An O atom (bonded to 2 Ga and 1 Zn at 1.83 to 1.97 Å) (the higher in coupling of 2 such) in amorphous Ga-Zn oxide (Ga:Zn = 5:1) (defect-free, quenched sample 7) was studied in HSE06 on r2SCAN geometries (remark: such values missed their lab check; a learned potential made the glass), where its quadrupole coupling C_Q of ¹⁷O equals 5.59 MHz.
Within LAK on r2SCAN geometries, an O atom (bonded to 4 Zn; 3.04 Å from the defect) at interstitial H (charge -1; as H on metal; nearest metals Zn at 1.7 Å, Ga at 1.8 Å, In at 2.6 Å, Ga at 3.0 Å and Zn at 3.0 Å) in amorphous oxide with a metal composition of In:Ga:Zn = 2:1:3 (remark: such values missed their lab check; a learned potential made the glass; usually not the lowest form at this charge) is found to have a quadrupole coupling C_Q of ¹⁷O of -1.71 MHz.